r²SCAN gives defect chalcopyrite CdAl2Se4 [I-4] a magnetic moment of 0.00 Bohr magnetons per atom.
r²SCAN gives K3Ag2CrTe3 [#129] a magnetic moment of 0.00 Bohr magnetons per atom.
r2SCAN+U predicts that Ni9O8F2 [#166] (remark: the magnetic order is undecided) has a magnetic moment of 0.11 Bohr magnetons per atom.
r²SCAN predicts that GdTaNb3C5 [R3m] has a magnetic moment of 0.70 Bohr magnetons per atom.